Relaxed structures from a DFT study of interstitial O near the interface of orthorhombic Hf0.5Zr0.5O2(100) on amorphous SiO2

They can include metastable forms and reference structures, such as a clean host or a free molecule. Learned potentials proposed many of the starting structures, and made any amorphous part.

A periodic cell (Hf25O175Si37Zr25), relaxed in HSE06:
262
Lattice="11.3069 0 0 0.0483 11.343 0 0 0 25.8547" pbc="T T T"
O 9.699 7.977 0.03
O 11.208 10.246 0.064
O 6.747 1.064 0.183
O 2.893 5.997 0.161
O 4.972 7.642 0.245
O 9.318 1.879 0.278
O 0.36 6.779 0.323
O 7.281 8.847 0.266
O 4.914 4.14 0.408
O 2.457 10.916 0.385
Zr 2.415 1.827 0.968
Zr 9.122 4.119 0.958
Hf 1.107 4.971 0.96
Hf 3.571 9.293 1.063
Zr 11.3 8.586 1.218
Zr 4.654 5.838 1.31
Zr 6.839 10.689 1.289
Hf 10.463 0.6 1.444
Hf 5.919 2.784 1.367
Hf 8.233 7.395 1.413
O 4.246 1.623 1.793
O 10.916 3.711 1.846
O 8.794 10.749 1.758
O 6.595 6.209 1.882
O 1.87 8.46 1.889
O 7.69 3.33 2.433
O 2.019 3.407 2.447
O 5.321 10.093 2.409
O 0.931 1.093 2.463
O 8.891 5.613 2.597
O 9.907 7.933 2.574
O 3.198 5.59 2.658
O 4.161 7.918 2.666
O 11.031 10.232 2.697
O 6.477 1.026 2.751
O 0.706 6.161 2.938
O 5.294 4.061 3
O 7.49 8.698 2.966
O 3.019 10.755 3.033
O 9.793 1.635 3.103
Zr 4.594 0.516 3.62
Zr 0.257 2.855 3.621
Zr 2.425 7.333 3.622
Zr 7.062 5.124 3.659
Zr 9.27 9.7 3.732
Hf 7.952 1.819 4.024
Hf 3.432 4.088 4.023
Hf 10.308 6.307 4.026
Hf 5.654 8.598 3.967
Hf 1.261 10.887 3.987
O 3.52 2.004 4.468
O 10.349 4.253 4.522
O 5.845 6.546 4.486
O 1.263 8.804 4.508
O 8.112 11.113 4.535
O 0.518 1.29 5.026
O 5.077 10.352 5.029
O 7.305 3.569 5.059
O 2.765 5.827 5.124
O 9.577 8.103 5.064
O 1.688 3.562 5.23
O 8.48 5.834 5.234
O 6.203 1.304 5.345
O 3.956 8.09 5.262
O 10.726 10.384 5.271
O 9.183 2.041 5.746
O 4.698 4.278 5.711
O 0.199 6.548 5.714
O 6.975 8.834 5.673
O 2.493 11.106 5.709
Zr 2.314 1.812 6.28
Zr 9.114 4.09 6.299
Zr 4.58 6.36 6.288
Zr 0.083 8.639 6.273
Zr 6.858 10.898 6.291
Hf 10.366 0.641 6.606
Hf 8.12 7.44 6.603
Hf 3.66 9.692 6.611
Hf 5.863 2.894 6.662
Hf 1.372 5.153 6.662
O 6.428 6.258 7.132
O 1.934 8.591 7.134
O 4.137 1.776 7.191
O 10.951 4.003 7.16
O 8.675 10.861 7.179
O 0.828 1.148 7.582
O 9.893 7.975 7.643
O 7.633 3.451 7.718
O 3.152 5.683 7.696
O 5.405 10.26 7.657
O 11.028 10.233 7.817
O 1.993 3.412 7.93
O 8.779 5.709 7.855
O 4.297 7.99 7.856
O 6.519 1.18 7.98
O 0.758 6.295 8.335
O 7.516 8.599 8.337
O 9.775 1.778 8.402
O 5.258 3.995 8.415
O 3.073 10.847 8.362
Zr 0.181 2.905 8.931
Zr 6.959 5.233 8.912
Zr 2.511 7.471 8.885
Zr 9.221 9.75 8.882
Zr 4.745 0.657 8.953
Hf 1.219 10.846 9.131
Hf 10.219 6.452 9.185
Hf 7.937 1.931 9.344
Hf 3.436 4.056 9.345
Hf 5.69 8.732 9.312
O 1.192 8.791 9.639
O 10.341 4.389 9.809
O 5.776 6.645 9.756
O 3.546 1.987 9.987
O 8.287 11.283 9.973
O 0.643 1.257 10.083
O 9.579 8.173 10.234
O 2.743 5.843 10.251
O 5.181 10.505 10.252
O 7.324 3.723 10.41
O 8.413 5.981 10.422
O 10.709 10.412 10.354
O 3.873 8.224 10.467
O 6.208 1.495 10.639
O 1.621 3.566 10.614
O 4.671 4.315 11.04
O 0.035 6.587 11.01
O 6.991 8.951 11.02
O 9.195 2.224 11.096
O 2.222 10.908 11.064
Zr 4.457 6.447 11.413
Zr 0.107 8.702 11.434
Zr 2.171 1.588 11.478
Zr 9.086 4.277 11.466
Hf 9.972 0.429 11.666
Zr 6.72 10.992 11.7
Hf 1.249 5.289 11.842
Hf 8.2 7.542 11.864
Hf 5.958 3.099 12.1
O 1.782 8.391 12.311
O 6.287 6.257 12.365
Hf 3.263 9.711 12.422
O 10.9 3.99 12.491
O 0.28 1.49 12.589
O 8.435 11.17 12.601
O 3.005 5.905 12.835
O 4.484 7.99 12.867
O 9.867 8.211 12.863
O 10.927 10.36 12.947
O 3.421 0.831 12.959
O 8.849 5.766 12.978
O 6.049 1.319 13.116
O 5.218 10.415 13.15
O 1.927 3.268 13.244
O 7.62 3.707 13.237
Si 0.31 2.875 13.395
O 4.532 3.396 13.55
O 7.373 8.122 13.636
Si 4.799 0.532 13.8
O 0.802 5.83 13.763
Si 6.298 6.991 13.852
Si 10.288 9.305 14.012
Si 8.07 4.993 14.191
O 4.774 7.512 14.193
Si 2.263 6.144 14.332
O 2.673 9.877 14.301
Si 3.178 3.522 14.373
O 6.785 5.788 14.821
O 0.244 8.769 14.841
O 11.097 2.692 14.859
O 9.15 9.606 15.12
O 2.913 4.902 15.15
O 2.389 7.428 15.274
Si 1.799 8.932 15.259
O 4.765 0.706 15.42
O 2.868 2.372 15.472
O 9.047 4.861 15.466
O 0.341 0.306 16.002
Si 11.082 1.798 16.199
Si 4.094 1.85 16.382
O 9.523 7.348 16.439
O 9.523 1.646 16.579
O 5.058 3.157 16.558
Si 9.174 8.933 16.609
Si 9.514 5.764 16.748
O 1.697 9.542 16.775
O 10.918 5.115 17.225
Si 0.47 10.514 17.181
O 0.567 2.665 17.307
O 7.495 3.05 17.366
O 7.742 9.106 17.397
O 10.371 9.707 17.396
Si 6.035 3.563 17.779
O 3.648 1.414 17.883
Si 8.736 2.181 17.875
O 8.597 5.54 18.04
Si 11.142 3.816 18.178
O 6.078 5.135 18.182
O 0.681 0.036 18.528
O 8.204 0.913 18.698
O 9.766 3.117 18.713
Si 7.062 8.882 18.878
Si 7.346 5.788 18.994
O 5.557 2.713 19.064
O 5.453 9.003 19.18
O 7.34 7.357 19.291
Si 4.234 1.838 19.355
O 0.727 4.233 19.43
O 1.285 6.841 19.703
O 7.757 9.945 19.872
Si 8.46 0.017 20.009
O 0.635 9.347 19.994
Si 0.301 10.908 20.013
O 4.664 0.507 20.133
O 10.053 11.1 20.256
O 3.304 2.659 20.412
O 7.493 5.042 20.415
Si 1.193 5.392 20.42
O 3.107 8.646 20.441
Si 1.563 8.189 20.56
Si 4.707 8.754 20.619
O 2.666 5.097 20.975
O 0.999 0.393 21.161
O 5.106 4.342 21.236
O 7.954 0.856 21.265
O 5.242 7.425 21.373
Si 3.595 3.891 21.459
Si 4.68 0.14 21.714
Si 6.616 4.602 21.698
O 0.205 5.497 21.702
O 5.074 9.918 21.688
O 1.026 7.945 22.073
O 7.246 3.237 22.26
O 3.264 0.381 22.393
Si 7.23 1.643 22.434
O 5.733 1.051 22.533
Si 1.696 0.621 22.584
O 6.546 5.753 22.839
Si 0.459 6.627 22.842
Si 5.508 6.999 22.913
O 3.384 3.638 23.049
O 1.403 2.103 23.167
O 4.133 6.657 23.674
O 10.413 6.766 23.704
O 1.229 10.897 23.698
O 8.07 1.378 23.796
O 6.205 8.2 23.77
O 1.644 6.247 23.853
Si 2.509 2.826 24.149
Si 2.864 6.94 24.673
O 3.306 1.719 24.991
O 2.71 8.468 25.168
Si 7.935 1.897 25.294
Si 10.206 6.44 25.292
Si 5.903 8.669 25.268
Si 1.146 11.084 25.283
O 1.872 3.567 25.501
O 10.695 4.798 25.544
O 5.231 10.093 25.646
O 7.454 3.4 25.653
O 0.594 1.207 25.798
O 8.657 5.893 25.841

A periodic cell (Hf25O175Si37Zr25, charge -1, net moment 1 μB), relaxed in HSE06:
262
Lattice="11.3069 0 0 0.0483 11.343 0 0 0 25.8547" pbc="T T T"
O 9.702 7.966 0.031
O 11.22 10.23 0.061
O 6.765 1.043 0.185
O 2.891 5.989 0.154
O 4.962 7.637 0.24
O 9.332 1.874 0.286
O 0.368 6.775 0.317
O 7.281 8.834 0.255
O 4.912 4.125 0.408
O 2.468 10.916 0.389
Zr 2.417 1.819 0.979
Zr 9.135 4.109 0.97
Hf 1.112 4.978 1.001
Hf 3.571 9.294 1.097
Zr 11.309 8.574 1.221
Zr 4.656 5.829 1.309
Zr 6.853 10.67 1.306
Hf 5.92 2.772 1.372
Hf 8.236 7.38 1.411
Hf 10.475 0.586 1.451
O 4.249 1.605 1.792
O 8.808 10.736 1.753
O 10.931 3.695 1.855
O 6.602 6.187 1.869
O 1.874 8.446 1.901
O 7.699 3.308 2.43
O 5.329 10.071 2.422
O 0.949 1.067 2.464
O 2.027 3.38 2.469
O 3.196 5.562 2.646
O 8.902 5.595 2.587
O 9.916 7.912 2.569
O 4.167 7.893 2.665
O 11.041 10.215 2.7
O 6.479 1.005 2.751
O 0.716 6.14 2.924
O 7.497 8.692 2.943
O 5.302 4.039 2.997
O 3.032 10.724 3.028
O 9.808 1.619 3.097
Zr 4.608 0.494 3.634
Zr 0.271 2.826 3.639
Zr 2.442 7.316 3.639
Zr 7.077 5.099 3.661
Zr 9.284 9.674 3.739
Hf 7.964 1.798 4.026
Hf 3.446 4.062 4.029
Hf 10.326 6.281 4.032
Hf 5.666 8.579 3.976
Hf 1.274 10.863 4
O 3.546 1.98 4.48
O 10.379 4.232 4.518
O 5.856 6.526 4.462
O 1.282 8.785 4.509
O 8.126 11.091 4.527
O 0.536 1.263 5.03
O 7.315 3.541 5.043
O 5.087 10.336 5.046
O 2.786 5.801 5.115
O 9.596 8.072 5.05
O 8.504 5.792 5.208
O 6.22 1.276 5.346
O 1.717 3.53 5.251
O 3.966 8.075 5.259
O 10.742 10.351 5.273
O 6.999 8.815 5.633
O 9.208 2.011 5.714
O 4.709 4.248 5.71
O 0.237 6.525 5.701
O 2.516 11.088 5.711
Zr 2.343 1.787 6.318
Zr 9.131 4.05 6.305
Zr 4.598 6.337 6.286
Zr 0.098 8.618 6.292
Zr 6.88 10.874 6.296
Hf 10.385 0.617 6.62
Hf 8.145 7.405 6.577
Hf 3.681 9.688 6.636
Hf 5.861 2.861 6.676
Hf 1.403 5.122 6.676
O 6.448 6.213 7.081
O 1.952 8.604 7.147
O 4.153 1.733 7.233
O 10.98 4.001 7.152
O 8.689 10.832 7.178
O 0.862 1.104 7.583
O 9.918 7.933 7.614
O 7.63 3.428 7.678
O 3.183 5.667 7.692
O 5.447 10.235 7.694
O 8.802 5.675 7.828
O 4.317 7.975 7.829
O 11.027 10.206 7.836
O 6.541 1.148 7.983
O 2.007 3.401 7.985
O 7.533 8.544 8.229
O 9.798 1.808 8.303
O 0.808 6.302 8.315
O 5.258 3.956 8.425
O 3.119 10.814 8.399
Zr 6.965 5.216 8.902
Zr 2.559 7.437 8.883
Zr 9.18 9.723 8.913
Zr 4.821 0.629 9.048
Zr 0.157 2.878 8.95
Hf 10.269 6.413 9.146
Hf 1.247 10.798 9.137
Hf 5.726 8.713 9.274
Hf 7.95 1.937 9.356
Hf 3.477 4.02 9.416
O 5.764 6.634 9.681
O 1.249 8.748 9.661
O 10.418 4.419 9.782
O 8.468 11.34 9.956
O 0.684 1.22 10.078
O 3.602 1.97 10.061
O 9.684 8.135 10.197
O 7.367 3.726 10.325
O 2.764 5.825 10.269
O 5.202 10.442 10.341
O 8.446 5.998 10.373
O 10.766 10.355 10.365
O 3.916 8.194 10.471
O 6.29 1.416 10.65
O 1.667 3.536 10.687
O 7.278 9.067 10.672
O 9.409 2.27 10.884
O 0.06 6.566 11.019
O 4.769 4.388 11.09
O 2.227 10.857 11.091
Zr 0.167 8.673 11.444
Zr 2.166 1.559 11.514
Zr 9.084 4.288 11.465
Zr 4.473 6.464 11.454
Hf 9.994 0.447 11.584
Hf 8.283 7.599 11.714
Zr 6.756 10.854 11.848
Hf 1.267 5.272 11.861
O 6.388 6.726 12.157
Hf 5.998 3.089 12.257
O 1.84 8.318 12.332
O 10.88 4.048 12.503
Hf 3.291 9.668 12.452
O 0.239 1.503 12.582
O 8.463 11.336 12.595
O 8.026 3.072 12.77
O 3.047 5.874 12.853
O 9.864 8.157 12.882
O 10.909 10.323 12.938
O 3.324 0.748 13.006
O 8.609 5.801 12.974
O 4.545 7.96 13.136
O 7.195 8.867 13.138
O 6.002 1.267 13.165
O 5.15 10.419 13.241
O 1.813 3.272 13.325
Si 0.208 2.881 13.398
O 4.327 3.163 13.504
Si 6.108 7.74 13.461
Si 4.716 0.558 13.838
O 6.62 4.339 13.787
O 0.831 5.869 13.779
Si 10.29 9.273 14.01
Si 7.618 5.516 14.251
Si 2.299 6.143 14.335
O 2.624 9.889 14.31
Si 3.077 3.472 14.412
O 6.654 6.804 14.677
O 10.94 2.68 14.844
O 0.237 8.713 14.848
O 9.136 9.567 15.117
O 2.928 4.893 15.16
O 2.491 7.442 15.257
Si 1.793 8.912 15.257
O 4.687 0.728 15.463
O 2.763 2.378 15.57
O 8.524 5.233 15.562
O 0.338 0.329 15.997
Si 11.004 1.792 16.183
Si 4.03 1.87 16.426
O 9.463 1.577 16.613
O 4.986 3.188 16.585
O 9.532 7.443 16.613
Si 9.152 9.014 16.654
Si 9.348 5.858 16.799
O 1.666 9.526 16.775
O 10.722 5.033 17.036
Si 0.481 10.547 17.179
O 0.479 2.676 17.287
O 7.449 3.075 17.34
O 7.712 9.207 17.431
O 10.344 9.82 17.41
Si 5.999 3.603 17.77
O 3.639 1.417 17.938
Si 8.658 2.175 17.869
Si 11.021 3.842 18.105
O 6.077 5.18 18.16
O 8.626 5.6 18.208
O 0.746 0.042 18.533
O 8.065 0.944 18.712
O 9.691 3.108 18.707
Si 7.022 8.948 18.902
Si 7.293 5.836 19.043
O 5.527 2.789 19.083
O 5.413 9.095 19.207
O 0.607 4.361 19.32
O 7.25 7.413 19.295
Si 4.236 1.872 19.388
O 1.253 6.909 19.694
O 7.752 9.968 19.922
Si 8.415 0.066 20.013
O 0.549 9.387 20.047
Si 0.28 10.961 20.005
O 4.724 0.568 20.18
O 10.031 11.228 20.171
O 3.269 2.664 20.432
Si 1.126 5.443 20.368
O 3.058 8.717 20.448
O 7.407 5.093 20.462
Si 1.516 8.242 20.577
Si 4.661 8.807 20.636
O 2.592 5.09 20.909
O 0.962 0.426 21.176
O 7.934 0.892 21.287
O 5.033 4.377 21.27
O 5.192 7.465 21.371
Si 3.521 3.915 21.464
Si 6.542 4.626 21.737
O 0.165 5.531 21.671
O 5.026 9.95 21.726
Si 4.672 0.18 21.754
O 1.005 7.962 22.09
O 7.183 3.26 22.285
O 3.24 0.446 22.382
Si 7.214 1.667 22.468
Si 1.669 0.648 22.596
O 5.729 1.051 22.607
Si 0.438 6.631 22.84
O 6.486 5.783 22.868
Si 5.461 7.04 22.915
O 3.298 3.682 23.053
O 1.354 2.118 23.19
O 4.087 6.695 23.662
O 10.395 6.752 23.704
O 1.238 10.899 23.698
O 8.091 1.407 23.802
O 1.623 6.246 23.845
O 6.17 8.236 23.762
Si 2.468 2.84 24.168
Si 2.83 6.95 24.684
O 3.289 1.726 24.977
O 2.679 8.474 25.187
Si 7.947 1.892 25.312
Si 10.208 6.428 25.299
Si 5.891 8.673 25.276
Si 1.157 11.073 25.288
O 1.86 3.564 25.533
O 10.703 4.793 25.56
O 7.457 3.39 25.665
O 5.225 10.095 25.668
O 0.599 1.194 25.8
O 8.659 5.878 25.835

A periodic cell (Hf25O175Si37Zr25, charge -1, net moment 1 μB), relaxed in HSE06:
262
Lattice="11.3069 0 0 0.0483 11.343 0 0 0 25.8547" pbc="T T T"
O 9.704 7.962 0.038
O 11.223 10.222 0.055
O 6.751 1.048 0.177
O 2.901 5.983 0.163
O 4.98 7.62 0.25
O 9.323 1.872 0.296
O 0.369 6.766 0.326
O 7.286 8.829 0.268
O 4.912 4.122 0.413
O 2.465 10.905 0.395
Zr 2.414 1.81 0.977
Zr 9.128 4.109 0.973
Hf 1.115 4.96 0.981
Hf 3.577 9.286 1.094
Zr 11.306 8.57 1.226
Zr 4.656 5.822 1.322
Zr 6.843 10.675 1.295
Hf 10.468 0.578 1.448
Hf 5.916 2.768 1.374
Hf 8.234 7.378 1.421
O 4.246 1.603 1.798
O 8.798 10.727 1.751
O 10.921 3.692 1.853
O 6.598 6.184 1.89
O 1.875 8.435 1.891
O 7.689 3.31 2.443
O 2.016 3.381 2.449
O 5.329 10.067 2.421
O 0.936 1.067 2.465
O 8.891 5.59 2.598
O 9.91 7.91 2.577
O 6.48 1.002 2.734
O 3.187 5.559 2.653
O 4.166 7.885 2.669
O 11.032 10.211 2.695
O 0.701 6.132 2.935
O 5.291 4.038 3.004
O 7.492 8.671 2.968
O 3.026 10.717 3.03
O 9.794 1.609 3.102
Zr 4.607 0.496 3.635
Zr 0.253 2.826 3.633
Zr 2.429 7.307 3.634
Zr 7.064 5.099 3.672
Zr 9.273 9.673 3.743
Hf 7.947 1.796 4.024
Hf 3.425 4.055 4.028
Hf 10.306 6.279 4.035
Hf 5.658 8.57 3.984
Hf 1.266 10.857 3.993
O 3.502 1.969 4.462
O 10.342 4.222 4.525
O 5.847 6.515 4.496
O 1.254 8.773 4.496
O 8.1 11.088 4.525
O 0.512 1.258 5.029
O 5.07 10.324 5.044
O 7.295 3.54 5.07
O 2.756 5.792 5.118
O 9.569 8.072 5.06
O 1.681 3.525 5.231
O 8.475 5.798 5.237
O 6.168 1.284 5.292
O 3.947 8.054 5.254
O 10.724 10.352 5.266
O 9.166 2.004 5.739
O 4.683 4.241 5.711
O 0.199 6.517 5.706
O 6.966 8.801 5.672
O 2.49 11.067 5.705
Zr 2.304 1.772 6.296
Zr 9.101 4.055 6.317
Zr 4.565 6.325 6.296
Zr 0.075 8.61 6.277
Zr 6.852 10.891 6.29
Hf 10.354 0.609 6.621
Hf 8.105 7.409 6.615
Hf 3.658 9.654 6.629
Hf 5.85 2.855 6.669
Hf 1.357 5.111 6.665
O 1.934 8.533 7.112
O 4.133 1.733 7.19
O 10.933 3.977 7.158
O 6.403 6.224 7.165
O 8.679 10.795 7.157
O 0.826 1.105 7.588
O 9.891 7.931 7.625
O 7.608 3.433 7.743
O 3.134 5.638 7.688
O 5.422 10.211 7.682
O 4.305 7.929 7.842
O 11.033 10.197 7.817
O 6.543 1.134 7.868
O 1.954 3.374 7.929
O 8.759 5.672 7.856
O 0.74 6.256 8.321
O 7.516 8.534 8.325
O 3.063 10.773 8.341
O 9.755 1.765 8.358
O 5.231 3.961 8.435
Zr 0.141 2.86 8.949
Zr 6.941 5.2 8.942
Zr 2.499 7.414 8.866
Zr 9.225 9.71 8.888
Zr 4.772 0.595 8.958
Hf 10.212 6.413 9.18
Hf 1.228 10.807 9.15
Hf 5.691 8.672 9.333
Hf 7.893 1.925 9.351
Hf 3.399 3.969 9.36
O 1.196 8.751 9.625
O 10.311 4.367 9.808
O 3.479 1.908 9.914
O 5.801 6.611 9.889
O 8.401 11.293 9.946
O 0.574 1.194 10.089
O 9.628 8.147 10.209
O 2.68 5.789 10.258
O 5.061 10.382 10.304
O 6.202 1.274 10.384
O 8.384 5.98 10.415
O 3.817 8.157 10.401
O 10.736 10.347 10.357
O 7.246 3.708 10.478
O 1.577 3.507 10.631
O 7.086 9.024 10.907
O 9.193 2.227 11.041
O 11.322 6.563 11.001
O 4.53 4.221 11.081
O 2.287 10.865 11.082
Zr 0.161 8.668 11.438
Zr 2.159 1.533 11.485
Zr 9.026 4.263 11.475
Zr 4.353 6.387 11.452
Hf 9.966 0.42 11.604
Zr 6.721 11.026 11.618
Hf 8.268 7.582 11.844
Hf 1.197 5.253 11.858
O 1.855 8.293 12.254
Hf 3.473 9.479 12.266
Hf 5.841 3.558 12.476
O 10.836 3.992 12.502
O 0.252 1.497 12.582
O 8.416 11.201 12.571
O 5.888 5.721 12.672
O 4.698 7.857 12.831
O 2.929 5.838 12.898
O 8.84 5.846 12.904
O 9.868 8.259 12.872
O 10.934 10.396 12.917
O 3.407 1.147 12.989
O 5.996 1.56 12.986
O 5.197 10.595 13.06
O 1.827 3.334 13.327
Si 0.237 2.868 13.4
O 7.744 3.776 13.361
O 7.15 7.992 13.381
Si 4.793 0.721 13.708
O 0.679 5.952 13.719
O 4.432 3.574 13.849
Si 5.971 6.989 13.86
Si 10.307 9.368 13.999
O 2.763 9.89 14.114
Si 8.149 5.147 14.219
Si 2.132 6.186 14.339
Si 2.99 3.59 14.524
O 0.29 8.869 14.804
O 10.988 2.696 14.856
O 6.926 5.946 14.852
Si 1.877 9.029 15.127
O 9.156 9.615 15.114
O 4.999 7.235 15.165
O 2.408 7.508 15.176
O 4.795 0.845 15.345
O 2.602 4.948 15.28
O 9.201 4.988 15.439
O 2.777 2.398 15.594
O 0.353 0.37 15.987
Si 11.032 1.828 16.206
Si 4.096 1.899 16.38
O 9.618 7.425 16.507
O 9.491 1.623 16.635
O 5.007 3.239 16.596
Si 9.236 8.996 16.626
O 1.812 9.649 16.647
Si 9.567 5.839 16.77
Si 0.571 10.56 17.128
O 0.511 2.7 17.313
O 7.478 3.114 17.333
O 10.945 5.186 17.317
O 7.817 9.177 17.436
O 10.462 9.773 17.365
Si 6.023 3.63 17.781
O 3.723 1.394 17.884
Si 8.69 2.231 17.888
O 8.581 5.587 18.007
Si 11.121 3.846 18.212
O 6.068 5.192 18.211
O 0.844 0.013 18.508
O 8.106 1.002 18.742
O 9.725 3.167 18.724
Si 7.103 8.926 18.895
Si 7.356 5.835 18.989
O 5.586 2.757 19.072
O 5.489 9.035 19.197
O 7.38 7.402 19.312
Si 4.287 1.847 19.35
O 0.722 4.207 19.474
O 1.301 6.834 19.717
O 7.792 9.988 19.901
Si 8.485 0.069 19.997
O 0.613 9.338 20.002
Si 0.353 10.916 19.964
O 4.732 0.525 20.137
O 10.102 11.196 20.087
O 3.336 2.653 20.407
O 7.507 5.075 20.408
Si 1.205 5.384 20.437
O 3.112 8.664 20.43
Si 1.567 8.193 20.561
Si 4.716 8.767 20.618
O 2.679 5.085 20.984
O 1.015 0.367 21.162
O 8.064 0.853 21.319
O 5.122 4.343 21.253
O 5.239 7.433 21.373
Si 3.612 3.88 21.464
Si 4.714 0.153 21.715
Si 6.637 4.614 21.688
O 0.218 5.5 21.717
O 5.074 9.924 21.698
O 1.04 7.949 22.079
O 7.281 3.246 22.237
O 3.293 0.413 22.379
Si 7.279 1.654 22.439
O 5.786 1.048 22.528
Si 1.718 0.616 22.58
O 6.563 5.763 22.832
Si 0.473 6.632 22.853
Si 5.513 7 22.912
O 3.394 3.621 23.053
O 1.408 2.094 23.165
O 4.144 6.646 23.675
O 10.425 6.763 23.713
O 1.268 10.887 23.697
O 8.1 1.403 23.811
O 6.202 8.203 23.772
O 1.659 6.251 23.857
Si 2.513 2.814 24.155
Si 2.88 6.936 24.684
O 3.307 1.702 24.992
O 2.728 8.463 25.177
Si 7.941 1.893 25.313
Si 10.214 6.427 25.302
Si 5.903 8.655 25.277
Si 1.161 11.067 25.284
O 1.877 3.554 25.506
O 10.701 4.786 25.555
O 7.454 3.392 25.671
O 5.234 10.079 25.661
O 0.598 1.187 25.796
O 8.662 5.878 25.843
